| Crystal | System | Theory | Remark | Result |
|---|---|---|---|---|
| amorphous Ta2O5 with 4.7 OH/nm² | reaction Hf(NMe2)4 → HfC8H24N4(H2)* (in which the surface's O-H bond parts, with what it took from the surface in brackets; Hf(NMe2)4 = tetrakis(dimethylamido)hafnium) at a full inhibitor layer of bis(dimethylamino)dimethylsilane (bound by SiMe2(NMe2)2 + H* → SiC4H12N* + C2H7N; 3.1 per nm²), less one molecule per cell,, 1.27 nm² cell, gas at 10 Pa | transition-state theory on ωB97M-V//r2SCAN+rVV10 | not checked against measurements; a lower path may exist; from a constrained structure, not a true saddle; one patch of a glass that a learned potential made; the slab has a lower form; with estimated vibrations | log10 of the net rate per site in s⁻¹, ignoring competing reactions (150 °C) -6.0; log10 of the net rate per site in s⁻¹, ignoring competing reactions (250 °C) -6.1; log10 of the net rate per site in s⁻¹, ignoring competing reactions (350 °C) -6.2 |
| bare Ru(0001) | reaction Hf(NMe2)4 → C8H23HfN4* + H* (by C-H scission; Hf(NMe2)4 = tetrakis(dimethylamido)hafnium) at a full inhibitor layer of methoxytrimethylsilane (bound by SiMe3(OMe) → SiC4H11O* + ½ H2; 2.5 per nm²), 1.57 nm² cell, gas at 10 Pa | transition-state theory on r2SCAN+rVV10 | not checked against measurements; assumes that the H is carried off; with estimated vibrations | log10 of the net rate per site in s⁻¹, ignoring competing reactions (150 °C) -7.3; log10 of the net rate per site in s⁻¹, ignoring competing reactions (250 °C) -7.2; log10 of the net rate per site in s⁻¹, ignoring competing reactions (350 °C) -7.1 |
| amorphous Si3N4 film surface with NH2 and NH site densities of 4.3 and 4.3 nm⁻², respectively | reaction N-H* + Ru(tmm)(CO)3 → N-Ru(CO)3(tmm·H)* (Ru(tmm)(CO)3 = tricarbonyl(trimethylenemethane)ruthenium) at a full inhibitor layer of acetic acid (bound by AcOH + NH2* → C2H3O2* + NH3; 4.3 per nm²), less one molecule per cell,, 1.16 nm² cell, gas at 10 Pa | transition-state theory on optB88-vdW//r2SCAN+rVV10 | not checked against measurements; from a constrained structure, not a true saddle; its edge-sharing tetrahedra may be unusually reactive; one patch of a glass that a learned potential made; the product can fall back, so it assumes a further step that takes 1 s; the slab has a lower form; the true top may be higher; with estimated vibrations | log10 of the net rate per site in s⁻¹, ignoring competing reactions (150 °C) -16.5; log10 of the net rate per site in s⁻¹, ignoring competing reactions (250 °C) -15.9; log10 of the net rate per site in s⁻¹, ignoring competing reactions (350 °C) -15.5 |
| amorphous SiO2 with 4.1 OH/nm² | reaction O-H* + HfCpCl3 → O-HfCl3* + CpH (HfCpCl3 = trichloro(cyclopentadienyl)hafnium) at a full inhibitor layer of bis(dimethylamino)dimethylsilane (bound by SiMe2(NMe2)2 + H* → SiC4H12N* + C2H7N; 2.1 per nm²), less one molecule per cell,, 1.45 nm² cell, gas at 10 Pa | transition-state theory on HSE06-D3(BJ)//r2SCAN+rVV10 | not checked against measurements; one patch of a glass that a learned potential made; the reference layer relaxed to a lower form; the slab has a lower form; with estimated vibrations | log10 of the net rate per site in s⁻¹, ignoring competing reactions (150 °C) -11.9; log10 of the net rate per site in s⁻¹, ignoring competing reactions (250 °C) -10.1; log10 of the net rate per site in s⁻¹, ignoring competing reactions (350 °C) -8.9 |
| clean Cu(111) surface | reaction [C4H9S]* + Hf(OtBu)4 → OtBu* + [C4H9S]Hf(OtBu)3* (Hf(OtBu)4 = tetrakis(tert-butoxo)hafnium) at a full inhibitor layer of butanethiol (bound by BuSH → C4H9S* + ½ H2; 6.1 per nm²), 1.48 nm² cell, gas at 10 Pa | transition-state theory on optB88-vdW//r2SCAN+rVV10 | not checked against measurements; a higher saddle may lie on the way; a product has no bond to the surface, and might desorb; a surface atom is drawn up, over an unknown barrier; an inhibitor lifts off the surface, over an unknown barrier; an unconfirmed saddle; the product can fall back, so it assumes a further step that takes 1 s; with estimated vibrations | log10 of the net rate per site in s⁻¹, ignoring competing reactions (150 °C) -32.2; log10 of the net rate per site in s⁻¹, ignoring competing reactions (250 °C) -29.1; log10 of the net rate per site in s⁻¹, ignoring competing reactions (350 °C) -27.0 |
| model native oxide of Cu: Cu2O(100), bridging OH coverage 5.6 per nm² | reaction OH* + BuPO3H2 → O2P(OH)Bu* + H2O (BuPO3H2 = butylphosphonic acid), 1.43 nm² cell, gas at 10 Pa | transition-state theory on optB88-vdW//r2SCAN+rVV10 | r2SCAN+rVV10 missed its lab check on sticking probabilities | log10 of the net rate per site in s⁻¹, ignoring competing reactions (150 °C) 4.3; log10 of the net rate per site in s⁻¹, ignoring competing reactions (250 °C) 4.3; log10 of the net rate per site in s⁻¹, ignoring competing reactions (350 °C) 4.2; log10 of the net rate per site in s⁻¹, ignoring competing reactions (450 °C) 3.9 |
| amorphous Al2O3 with 7.2 OH per nm² | reaction O-H* + Ru(tmm)(CO)3 → O-Ru(CO)3(tmm·H)* (Ru(tmm)(CO)3 = tricarbonyl(trimethylenemethane)ruthenium) at a full inhibitor layer of acetylacetone (enol) (bound by Hacac + OH* → C5H7O2* + H2O; 3.6 per nm²), less one molecule per cell,, 1.11 nm² cell, gas at 10 Pa | transition-state theory on ωB97M-V//r2SCAN+rVV10 | not checked against measurements; an unconfirmed saddle; one patch of a glass that a learned potential made; the product can fall back, so it assumes a further step that takes 1 s; the slab has a lower form; with estimated vibrations | log10 of the net rate per site in s⁻¹, ignoring competing reactions (150 °C) -18.4; log10 of the net rate per site in s⁻¹, ignoring competing reactions (250 °C) -16.6; log10 of the net rate per site in s⁻¹, ignoring competing reactions (350 °C) -16.2 |
| clean W(110) surface | reaction MoCl5 → MoCl4* + Cl* at a full inhibitor layer of 1,2,4-triazole (bound by triazole → C2H3N3*; 2.7 per nm²), 1.48 nm² cell, gas at 10 Pa | transition-state theory on rev-vdW-DF2//r2SCAN+rVV10 | not checked against measurements; an unconfirmed saddle; the inhibitors move aside, over an unknown barrier; with estimated vibrations | log10 of the net rate per site in s⁻¹, ignoring competing reactions (250 °C) 4.1; log10 of the net rate per site in s⁻¹, ignoring competing reactions (400 °C) 4.1; log10 of the net rate per site in s⁻¹, ignoring competing reactions (550 °C) 4.0 |
| pristine TiN(100) | reaction Ru(EtCp)(dmpd) → Ru(dmpd)* + EtCp* (Ru(EtCp)(dmpd) = (2,4-dimethylpentadienyl)(ethylcyclopentadienyl)ruthenium) at a full inhibitor layer of aniline (bound by aniline → C6H6N* + ½ H2; 4.5 per nm²), 1.78 nm² cell, gas at 10 Pa | transition-state theory on rev-vdW-DF2//r2SCAN+rVV10 | not checked against measurements; a structure isn't fully relaxed; a surface atom is drawn up, over an unknown barrier; from a constrained structure, not a true saddle; its electronic state is in doubt; the final products' energy is unknown; with estimated vibrations | log10 of the net rate per site in s⁻¹, ignoring competing reactions (150 °C) -63.7; log10 of the net rate per site in s⁻¹, ignoring competing reactions (250 °C) -51.8; log10 of the net rate per site in s⁻¹, ignoring competing reactions (350 °C) -43.6 |
| amorphous HfO2 with 6.7 OH/nm² | reaction O-H* + Ru(tmm)(CO)3 → O-Ru(CO)3(tmm·H)* (Ru(tmm)(CO)3 = tricarbonyl(trimethylenemethane)ruthenium) at a full inhibitor layer of 3-hexyne (bound by hexyne + H* → C6H11*; 2.5 per nm²), less one molecule per cell,, 1.19 nm² cell, gas at 10 Pa | transition-state theory on optB88-vdW//r2SCAN+rVV10 | not checked against measurements; from a constrained structure, not a true saddle; one patch of a glass that a learned potential made; the product can fall back, so it assumes a further step that takes 1 s; the true top may be higher; with estimated vibrations | log10 of the net rate per site in s⁻¹, ignoring competing reactions (150 °C) -9.9; log10 of the net rate per site in s⁻¹, ignoring competing reactions (250 °C) -10.8; log10 of the net rate per site in s⁻¹, ignoring competing reactions (350 °C) -11.4 |
| bare NiAl(110) | reaction Mo(CO)6 → Mo(CO)5* + CO*, 0.92 nm² cell, gas at 10 Pa | transition-state theory on optB88-vdW//r2SCAN+rVV10 | r2SCAN+rVV10 missed its lab check on sticking probabilities; the product can fall back, so it assumes a further step that takes 1 s | log10 of the net rate per site in s⁻¹, ignoring competing reactions (150 °C) 1.6; log10 of the net rate per site in s⁻¹, ignoring competing reactions (250 °C) -0.1; log10 of the net rate per site in s⁻¹, ignoring competing reactions (350 °C) -2.2; log10 of the net rate per site in s⁻¹, ignoring competing reactions (450 °C) -3.8 |
| amorphous TiO2 with 4.1 OH/nm² | reaction Ru(tmm)(CO)3 → Ru(tmm)(CO)2* + CO (Ru(tmm)(CO)3 = tricarbonyl(trimethylenemethane)ruthenium) at a full inhibitor layer of butylphosphonic acid (bound by BuPO3H2 + OH* → PC4H10O3* + H2O; 3.4 per nm²), 1.46 nm² cell, gas at 10 Pa | transition-state theory on ωB97M-V//r2SCAN+rVV10 | not checked against measurements; one patch of a glass that a learned potential made; with estimated vibrations | log10 of the net rate per site in s⁻¹, ignoring competing reactions (150 °C) -19.7; log10 of the net rate per site in s⁻¹, ignoring competing reactions (250 °C) -16.1; log10 of the net rate per site in s⁻¹, ignoring competing reactions (350 °C) -13.7 |
| clean Mo(110) surface | reaction [CH3O3S]* + Mo(CO)6 → [CH3O3S]Mo(CO)5* + CO at a full inhibitor layer of methanesulfonic acid (bound by MeSO3H → CH3SO3* + ½ H2; 5.9 per nm²), 1.54 nm² cell, gas at 10 Pa | transition-state theory on r2SCAN+rVV10 | not checked against measurements; with estimated vibrations | log10 of the net rate per site in s⁻¹, ignoring competing reactions (150 °C) -13.7; log10 of the net rate per site in s⁻¹, ignoring competing reactions (250 °C) -11.8; log10 of the net rate per site in s⁻¹, ignoring competing reactions (350 °C) -10.5 |
| hydroxylated monoclinic ZrO2 (-111) surface with a bridging OH density of 4.5 nm⁻² | reaction MoCl5 → MoCl4* + Cl* at a full inhibitor layer of butylphosphonic acid (bound by BuPO3H2 + OH* → PC4H10O3* + H2O; 4.5 per nm²), less one molecule per cell,, 1.33 nm² cell, gas at 10 Pa | transition-state theory on rev-vdW-DF2//r2SCAN+rVV10 | not checked against measurements; a product has no bond to the surface, and might desorb; a surface atom is drawn up, over an unknown barrier; an unconfirmed saddle; the reference layer relaxed to a lower form; with estimated vibrations | log10 of the net rate per site in s⁻¹, ignoring competing reactions (250 °C) -12.5; log10 of the net rate per site in s⁻¹, ignoring competing reactions (400 °C) -9.8; log10 of the net rate per site in s⁻¹, ignoring competing reactions (550 °C) -8.1 |
| amorphous WO3 surface bearing 4.1 OH groups per square nanometer, a model of the native oxide on W metal | reaction [C2H3O2]* + MoO2Cl2 → Cl* + [C2H3O2]MoO2Cl at a full inhibitor layer of acetic acid (bound by AcOH + OH* → C2H3O2* + H2O; 3.4 per nm²), less one molecule per cell,, 1.46 nm² cell, gas at 10 Pa | transition-state theory on optB88-vdW//r2SCAN+rVV10 | not checked against measurements; from a constrained structure, not a true saddle; one patch of a glass that a learned potential made; with estimated vibrations | log10 of the net rate per site in s⁻¹, ignoring competing reactions (250 °C) -12.1; log10 of the net rate per site in s⁻¹, ignoring competing reactions (400 °C) -9.5; log10 of the net rate per site in s⁻¹, ignoring competing reactions (550 °C) -7.8 |